At the r²SCAN + spin-orbit coupling level, conduction-band electrons in BiAlTeO6 (P312, #149) shows a thermopower at 600 K for a doping level of 1e+18 cm⁻³ of -574 μV/K, a thermopower at 600 K for a doping level of 1e+19 cm⁻³ of -378 μV/K, a thermopower at 600 K for a doping level of 1e+20 cm⁻³ of -199 μV/K and a thermopower at 600 K for a doping level of 1e+21 cm⁻³ of -76 μV/K. According to r²SCAN + spin-orbit coupling, conduction-band electrons in tin(II) oxalate (C2/c, #15) (remark: The electrons are so heavy that they may hop rather than move in bands, which the calculation assumes) has a thermopower at 600 K for a doping level of 1e+18 cm⁻³ of -802 μV/K, a thermopower at 600 K for a doping level of 1e+19 cm⁻³ of -604 μV/K, a thermopower at 600 K for a doping level of 1e+20 cm⁻³ of -406 μV/K and a thermopower at 600 K for a doping level of 1e+21 cm⁻³ of -208 μV/K. According to r²SCAN + spin-orbit coupling, electrons in ZrBeSi (P63/mmc) (remark: The undoped crystal's own electrons and holes change the coefficient by 10 μV/K or more up to 10²¹ per cm³ at 300 K, up to 10²¹ at 600 K and up to 10²¹ at 900 K, and the second set's often at heavier doping and lower temperature too. Those values hang on the overlap, and on giving electrons and holes the same relaxation time. HSE06 gives these bands no gap) has a thermopower at 600 K for a doping level of 1e+18 cm⁻³ of -15 μV/K, a thermopower at 600 K for a doping level of 1e+19 cm⁻³ of -15 μV/K, a thermopower at 600 K for a doping level of 1e+20 cm⁻³ of -20 μV/K and a thermopower at 600 K for a doping level of 1e+21 cm⁻³ of -43 μV/K. At the HSE06 + spin-orbit coupling level, hole carriers in walstromite (BaCa2Si3O9) shows a thermopower at 600 K for a doping level of 1e+18 cm⁻³ of 740 μV/K, a thermopower at 600 K for a doping level of 1e+19 cm⁻³ of 541 μV/K, a thermopower at 600 K for a doping level of 1e+20 cm⁻³ of 341 μV/K and a thermopower at 600 K for a doping level of 1e+21 cm⁻³ of 127 μV/K. According to r²SCAN + spin-orbit coupling, hole carriers in LiSr3SbO6 (R-3c, #167) has a thermopower at 600 K for a doping level of 1e+18 cm⁻³ of 784 μV/K, a thermopower at 600 K for a doping level of 1e+19 cm⁻³ of 586 μV/K, a thermopower at 600 K for a doping level of 1e+20 cm⁻³ of 388 μV/K and a thermopower at 600 K for a doping level of 1e+21 cm⁻³ of 196 μV/K. At the HSE06 + spin-orbit coupling level, conduction-band electrons in SrTeS2 (C2/c, #15) shows a thermopower at 600 K for a doping level of 1e+18 cm⁻³ of -549 μV/K, a thermopower at 600 K for a doping level of 1e+19 cm⁻³ of -353 μV/K, a thermopower at 600 K for a doping level of 1e+20 cm⁻³ of -181 μV/K and a thermopower at 600 K for a doping level of 1e+21 cm⁻³ of -89 μV/K. At the HSE06 + spin-orbit coupling level, electrons in Mg3Sn(CO3)4 (R32) shows a thermopower at 600 K for a doping level of 1e+18 cm⁻³ of -700 μV/K, a thermopower at 600 K for a doping level of 1e+19 cm⁻³ of -502 μV/K, a thermopower at 600 K for a doping level of 1e+20 cm⁻³ of -307 μV/K and a thermopower at 600 K for a doping level of 1e+21 cm⁻³ of -131 μV/K. According to HSE06 + spin-orbit coupling, hole carriers in Cu4TiTe4 (I-42m, #121) has a thermopower at 600 K for a doping level of 1e+18 cm⁻³ of 634 μV/K, a thermopower at 600 K for a doping level of 1e+19 cm⁻³ of 437 μV/K, a thermopower at 600 K for a doping level of 1e+20 cm⁻³ of 255 μV/K and a thermopower at 600 K for a doping level of 1e+21 cm⁻³ of 128 μV/K. According to r²SCAN + spin-orbit coupling, conduction-band electrons in ZnAlON (Pmc2_1, #26) has a thermopower at 600 K for a doping level of 1e+18 cm⁻³ of -426 μV/K, a thermopower at 600 K for a doping level of 1e+19 cm⁻³ of -234 μV/K and a thermopower at 600 K for a doping level of 1e+20 cm⁻³ of -82 μV/K. At the HSE06 + spin-orbit coupling level, hole carriers in magnesium sulfide (R3m, #160) shows a thermopower at 600 K for a doping level of 1e+18 cm⁻³ of 730 μV/K, a thermopower at 600 K for a doping level of 1e+19 cm⁻³ of 532 μV/K, a thermopower at 600 K for a doping level of 1e+20 cm⁻³ of 340 μV/K and a thermopower at 600 K for a doping level of 1e+21 cm⁻³ of 173 μV/K. At the HSE06 + spin-orbit coupling level, holes in CrN2 (P-6m2) shows a thermopower at 600 K for a doping level of 1e+18 cm⁻³ of 366 μV/K, a thermopower at 600 K for a doping level of 1e+19 cm⁻³ of 321 μV/K, a thermopower at 600 K for a doping level of 1e+20 cm⁻³ of 158 μV/K and a thermopower at 600 K for a doping level of 1e+21 cm⁻³ of 56 μV/K. At the HSE06 + spin-orbit coupling level, holes in Bi4In2S9 (P-3c1) shows a thermopower at 600 K for a doping level of 1e+18 cm⁻³ of 530 μV/K, a thermopower at 600 K for a doping level of 1e+19 cm⁻³ of 334 μV/K, a thermopower at 600 K for a doping level of 1e+20 cm⁻³ of 153 μV/K and a thermopower at 600 K for a doping level of 1e+21 cm⁻³ of 42 μV/K. According to HSE06 + spin-orbit coupling, hole carriers in SrGaSn (P6_3/mmc, #194) has a thermopower at 600 K for a doping level of 1e+18 cm⁻³ of -15 μV/K, a thermopower at 600 K for a doping level of 1e+19 cm⁻³ of -15 μV/K, a thermopower at 600 K for a doping level of 1e+20 cm⁻³ of -15 μV/K and a thermopower at 600 K for a doping level of 1e+21 cm⁻³ of -4 μV/K. At the r²SCAN + spin-orbit coupling level, conduction-band electrons in AgBi2CuO2Se2 (P-4m2, #115) (remark: The undoped crystal's own electrons and holes change the coefficient by 10 μV/K or more up to 10¹⁸ per cm³ at 600 K and up to 10¹⁹ at 900 K, and the second set's often at heavier doping and lower temperature too. Those values hang on the gap, and on giving electrons and holes the same relaxation time. r2SCAN usually makes a gap too narrow. HSE06 gives these bands a gap of 0.83 eV) shows a thermopower at 600 K for a doping level of 1e+18 cm⁻³ of -249 μV/K, a thermopower at 600 K for a doping level of 1e+19 cm⁻³ of -240 μV/K and a thermopower at 600 K for a doping level of 1e+20 cm⁻³ of -110 μV/K. At the r²SCAN + spin-orbit coupling level, conduction-band electrons in KSmTe2 (R-3m, #166) shows a thermopower at 600 K for a doping level of 1e+18 cm⁻³ of -622 μV/K, a thermopower at 600 K for a doping level of 1e+19 cm⁻³ of -424 μV/K, a thermopower at 600 K for a doping level of 1e+20 cm⁻³ of -233 μV/K and a thermopower at 600 K for a doping level of 1e+21 cm⁻³ of -84 μV/K. According to HSE06 + spin-orbit coupling, hole carriers in sulvanite-type copper vanadium selenide has a thermopower at 600 K for a doping level of 1e+18 cm⁻³ of 646 μV/K, a thermopower at 600 K for a doping level of 1e+19 cm⁻³ of 448 μV/K, a thermopower at 600 K for a doping level of 1e+20 cm⁻³ of 260 μV/K and a thermopower at 600 K for a doping level of 1e+21 cm⁻³ of 106 μV/K. According to r²SCAN + spin-orbit coupling, conduction-band electrons in β-zirconium oxide phosphate has a thermopower at 600 K for a doping level of 1e+18 cm⁻³ of -754 μV/K, a thermopower at 600 K for a doping level of 1e+19 cm⁻³ of -556 μV/K, a thermopower at 600 K for a doping level of 1e+20 cm⁻³ of -357 μV/K and a thermopower at 600 K for a doping level of 1e+21 cm⁻³ of -158 μV/K. According to HSE06 + spin-orbit coupling, hole carriers in ZnGa2Se2S2 (C2, #5) has a thermopower at 600 K for a doping level of 1e+18 cm⁻³ of 629 μV/K, a thermopower at 600 K for a doping level of 1e+19 cm⁻³ of 433 μV/K, a thermopower at 600 K for a doping level of 1e+20 cm⁻³ of 253 μV/K and a thermopower at 600 K for a doping level of 1e+21 cm⁻³ of 126 μV/K. At the r²SCAN + spin-orbit coupling level, conduction-band electrons in GaGeSb (P-3m1, #164) (remark: The undoped crystal's own electrons and holes change the coefficient by 10 μV/K or more up to 10²⁰ per cm³ at 300 K, up to 10²⁰ at 600 K and up to 10²⁰ at 900 K, and the second set's often at heavier doping and lower temperature too. Those values, of which some even have their sign reversed, hang on the overlap, and on giving electrons and holes the same relaxation time. r2SCAN can close a real gap. HSE06 gives these bands no gap) shows a thermopower at 600 K for a doping level of 1e+18 cm⁻³ of 0 μV/K, a thermopower at 600 K for a doping level of 1e+19 cm⁻³ of -2 μV/K, a thermopower at 600 K for a doping level of 1e+20 cm⁻³ of -26 μV/K and a thermopower at 600 K for a doping level of 1e+21 cm⁻³ of -41 μV/K. At the HSE06 + spin-orbit coupling level, conduction-band electrons in AgAsS (Pnma, #62) shows a thermopower at 600 K for a doping level of 1e+18 cm⁻³ of -565 μV/K, a thermopower at 600 K for a doping level of 1e+19 cm⁻³ of -386 μV/K, a thermopower at 600 K for a doping level of 1e+20 cm⁻³ of -205 μV/K and a thermopower at 600 K for a doping level of 1e+21 cm⁻³ of -59 μV/K. According to r²SCAN + spin-orbit coupling, hole carriers in magnesium molybdate (Cmcm, #63) has a thermopower at 600 K for a doping level of 1e+18 cm⁻³ of 672 μV/K, a thermopower at 600 K for a doping level of 1e+19 cm⁻³ of 474 μV/K, a thermopower at 600 K for a doping level of 1e+20 cm⁻³ of 281 μV/K and a thermopower at 600 K for a doping level of 1e+21 cm⁻³ of 120 μV/K. According to HSE06 + spin-orbit coupling, hole carriers in BiCdO2Cl (P2_1/m, #11) has a thermopower at 600 K for a doping level of 1e+18 cm⁻³ of 731 μV/K, a thermopower at 600 K for a doping level of 1e+19 cm⁻³ of 532 μV/K, a thermopower at 600 K for a doping level of 1e+20 cm⁻³ of 336 μV/K and a thermopower at 600 K for a doping level of 1e+21 cm⁻³ of 153 μV/K. At the r²SCAN + spin-orbit coupling level, holes in CdZnO2 (P-4m2) (remark: The undoped crystal's own electrons and holes change the coefficient by 10 μV/K or more up to 10¹⁹ per cm³ at 600 K and up to 10²⁰ at 900 K, and the second set's often at heavier doping and lower temperature too. Those values, of which some even have their sign reversed, hang on the gap, and on giving electrons and holes the same relaxation time. r2SCAN usually makes a gap too narrow. HSE06 gives these bands a gap of 1.44 eV) shows a thermopower at 600 K for a doping level of 1e+18 cm⁻³ of -156 μV/K, a thermopower at 600 K for a doping level of 1e+19 cm⁻³ of 443 μV/K, a thermopower at 600 K for a doping level of 1e+20 cm⁻³ of 342 μV/K and a thermopower at 600 K for a doping level of 1e+21 cm⁻³ of 174 μV/K. At the HSE06 + spin-orbit coupling level, hole carriers in tetragonal thallium monoselenide shows a thermopower at 600 K for a doping level of 1e+18 cm⁻³ of 267 μV/K, a thermopower at 600 K for a doping level of 1e+19 cm⁻³ of 278 μV/K and a thermopower at 600 K for a doping level of 1e+20 cm⁻³ of 112 μV/K. According to r²SCAN + spin-orbit coupling, hole carriers in Li3NdSb2 (P-3m1, #164) (remark: The undoped crystal's own electrons and holes change the coefficient by 10 μV/K or more up to 10¹⁹ per cm³ at 300 K, up to 10²⁰ at 600 K and up to 10²⁰ at 900 K, and the second set's often at heavier doping and lower temperature too. Those values, of which some even have their sign reversed, hang on the overlap, and on giving electrons and holes the same relaxation time. r2SCAN can close a real gap. In the DFT code and without spin-orbit coupling, HSE06 gives these bands a gap of 0.07 eV) has a thermopower at 600 K for a doping level of 1e+18 cm⁻³ of -35 μV/K, a thermopower at 600 K for a doping level of 1e+19 cm⁻³ of -27 μV/K, a thermopower at 600 K for a doping level of 1e+20 cm⁻³ of 53 μV/K and a thermopower at 600 K for a doping level of 1e+21 cm⁻³ of 43 μV/K. According to r²SCAN + spin-orbit coupling, electrons in BaCu2GeSeS3 (P1) (remark: The undoped crystal's own electrons and holes change the coefficient by 10 μV/K or more up to 10¹⁸ per cm³ at 900 K, and the second set's often at heavier doping and lower temperature too. Those values hang on the gap, and on giving electrons and holes the same relaxation time. r2SCAN usually makes a gap too narrow. HSE06 gives these bands a gap of 1.60 eV) has a thermopower at 600 K for a doping level of 1e+18 cm⁻³ of -484 μV/K, a thermopower at 600 K for a doping level of 1e+19 cm⁻³ of -289 μV/K and a thermopower at 600 K for a doping level of 1e+20 cm⁻³ of -118 μV/K. At the r²SCAN + spin-orbit coupling level, hole carriers in Ca3Ge2P4 (P2_1/c, #14) (remark: The undoped crystal's own electrons and holes change the coefficient by 10 μV/K or more up to 10¹⁸ per cm³ at 900 K, and the second set's often at heavier doping and lower temperature too. Those values hang on the gap, and on giving electrons and holes the same relaxation time. r2SCAN usually makes a gap too narrow. HSE06 gives these bands a gap of 1.37 eV) shows a thermopower at 600 K for a doping level of 1e+18 cm⁻³ of 534 μV/K, a thermopower at 600 K for a doping level of 1e+19 cm⁻³ of 337 μV/K, a thermopower at 600 K for a doping level of 1e+20 cm⁻³ of 154 μV/K and a thermopower at 600 K for a doping level of 1e+21 cm⁻³ of 68 μV/K. According to HSE06 hybrid DFT, conduction-band electrons in TmMgSn (I4/mmm, #139) has a thermopower at 600 K for a doping level of 1e+18 cm⁻³ of -1 μV/K, a thermopower at 600 K for a doping level of 1e+19 cm⁻³ of -1 μV/K, a thermopower at 600 K for a doping level of 1e+20 cm⁻³ of -1 μV/K and a thermopower at 600 K for a doping level of 1e+21 cm⁻³ of -3 μV/K. At the r²SCAN + spin-orbit coupling level, holes in La3Ga3Al2SnO14 (P321) shows a thermopower at 600 K for a doping level of 1e+18 cm⁻³ of 797 μV/K, a thermopower at 600 K for a doping level of 1e+19 cm⁻³ of 599 μV/K, a thermopower at 600 K for a doping level of 1e+20 cm⁻³ of 401 μV/K and a thermopower at 600 K for a doping level of 1e+21 cm⁻³ of 204 μV/K. At the r²SCAN + spin-orbit coupling level, hole carriers in WMo3Se8 (P-6m2, #187) (remark: The undoped crystal's own electrons and holes change the coefficient by 10 μV/K or more up to 10¹⁸ per cm³ at 900 K, and the second set's often at heavier doping and lower temperature too. Those values hang on the gap, and on giving electrons and holes the same relaxation time. r2SCAN usually makes a gap too narrow) shows a thermopower at 600 K for a doping level of 1e+18 cm⁻³ of 589 μV/K, a thermopower at 600 K for a doping level of 1e+19 cm⁻³ of 391 μV/K, a thermopower at 600 K for a doping level of 1e+20 cm⁻³ of 200 μV/K and a thermopower at 600 K for a doping level of 1e+21 cm⁻³ of 74 μV/K. At the r²SCAN + spin-orbit coupling level, conduction-band electrons in wurtzite zinc sulfide (P6_3mc, #186) shows a thermopower at 600 K for a doping level of 1e+18 cm⁻³ of -379 μV/K and a thermopower at 600 K for a doping level of 1e+20 cm⁻³ of -61 μV/K. At the HSE06 + spin-orbit coupling level, hole carriers in pentahydroborite (CaB2O(OH)6·2H2O) (remark: The holes are so heavy that they may hop rather than move in bands, which the calculation assumes) shows a thermopower at 600 K for a doping level of 1e+18 cm⁻³ of 786 μV/K, a thermopower at 600 K for a doping level of 1e+19 cm⁻³ of 588 μV/K, a thermopower at 600 K for a doping level of 1e+20 cm⁻³ of 390 μV/K and a thermopower at 600 K for a doping level of 1e+21 cm⁻³ of 191 μV/K.